In the lab, Li3AsO4 (Pmn21) shows a density of 3.07 g/cm³ (orthorhombic, 288 K). We ran r²SCAN on β-Li3AsO4 and found that its density is 3.18 g/cm^3, its energy relative to competing phases is -144 meV per atom and its energy of cohesion is 4.43 eV/atom.
When Mg2VO3 (P-3m1) is calculated with r2SCAN+U, the density is 4.28 g/cm^3 and the energy relative to competing phases is -1 meV per atom.